Co8Al (space group I4/mmm), (110) surface, 10.5 Å thick film by r2SCAN+rVV10 → net magnetic moment μ 1.56 μB/atom
Co4NiCu2 (space group R-3m) by DFT (r2SCAN) → net magnetic moment μ 1.08 μB/atom
U2N2Te (space group I4/mmm), (101) surface, 7.3 Å thick film by HISS → net magnetic moment μ 0.80 μB/atom
Zr2Ti2CrN5 (space group I4mm), (110) surface, 8.7 Å film by MS-B86bl (remark: not the ground state) → net magnetic moment μ 0.27 μB/atom
RbDyO2 (space group R-3m) by DFT (r2SCAN) → net magnetic moment μ 1.25 μB/atom
L12 Fe3Pt, (311) surface, 6.6 Å thick film by N12 → net magnetic moment μ 2.18 μB/atom
ScHfIrCo (space group F-43m), (110) surface, 4.5 Å film by r2SCAN+SOC → net magnetic moment μ 0.11 μB/atom
Pd4Ni5 (space group I4/mmm) by HISS → net magnetic moment μ 0.56 μB/atom
Co3Pt3Ni2 (space group Immm), (100) surface, 7.3 Å thick film by hybrid DFT (HSE06) → net magnetic moment μ 1.14 μB/atom
FeCo5 (space group P4/mmm) by hybrid DFT (HSE06) → net magnetic moment μ 2.06 μB/atom
PuB12 (space group Fm-3m) by PBEsol+SOC → net magnetic moment μ 0.28 μB/atom
Rh3Co4 (space group R-3m), (11-20) surface, 3.9 Å thick film by DFT (PBEsol) → net magnetic moment μ 1.32 μB/atom